SCAN+rVV10 gives La3ScO6 (Amm2) a theoretical widest gap near the Fermi level of 4.072 eV and a theoretical gap between filled and empty levels of 4.072 eV.

DFT-PBEsol predicts that a neutral Ga vacancy (next to 3 P and 1 S) in In2Ga3P3S3 (Pm) (33-atom cell) (remark: doubtful) has a net spin moment of the cell of 0.324 μB and a largest spin moment on one atom of 0.076 μB.

DFT-r2SCAN predicts that Pd_Sc× in CuPdSc2 (Fm-3m) (32-atom cell, chemical potentials of the pure elements) has a formation energy of 0.31 eV.

DFT-PBEsol gives S_Br in europium hydride bromide (EuHBr) (P4/nmm) (site fraction 1/8) a lattice constant a of 4.032 Å, a lattice constant c of 7.006 Å, a mean distance from the doped site to its 9 nearest neighbours of 2.947 Å and a change in volume per atom of -1.956 %.

SevenNet-l3i5 (machine-learned potential) predicts that the (10-10) surface of CsIBr2 (R-3m) (14.8 Å film) has a surface energy of 0.04 J/m2.

DFT-r2SCAN gives Nb5TaAs2P4 (P1) a lattice constant a of 3.376 Å, a lattice constant b of 3.378 Å and a lattice constant c of 17.47 Å.

DFT-PBEsol gives Co3Zn (P-6m2) a density of states within about 0.4 eV of the Fermi level of 0.957 states/eV per atom, a spin polarisation near the Fermi level of -37.07 % and a largest spin moment on one atom of 1.576 μB.

DFT-PBEsol gives Ga substituting for Fe (site 1 of 6) in Fe11Co (P-6m2) (9.09% Ga) a lattice constant a of 2.462 Å, a lattice constant c of 23.23 Å, a mean distance from the doped site to its 12 nearest neighbours of 2.490 Å and a change in volume per atom of 3.466 %.

r2SCAN+rVV10 gives the (110) surface of Co2MnTa (Fm-3m) (film 6.2 angstroms in thickness) a density of states within about 0.2 eV of the Fermi level of 0.736 states/eV per atom, a spin polarisation near the Fermi level of -29.57 % and a largest spin moment on one atom of 3.883 μB.

SOGGA predicts that the (101) surface of Au4Ca5Ge (P4/mmm) (film 10.4 angstroms in thickness) has a density of states within about 0.2 eV of the Fermi level of 0.570 states/eV per atom.

DFT-HSE06 gives a (110) film of Ni4Zn (about 12 Å thick ({210} on the underlying cubic axes), with Cu for the outermost Ni) a density of states within about 0.2 eV of the Fermi level of 0.266 states/eV per atom, a spin polarisation near the Fermi level of -0.40 % and a largest spin moment on one atom of 0.850 μB.

DFT-r2SCAN gives V_Sr× in SrGe2O5 (P-1) (48 atoms per supercell) a mean outward shift of the defect site's first shell of neighbours of 0.069 Å and a largest shift of a host atom of 0.355 Å.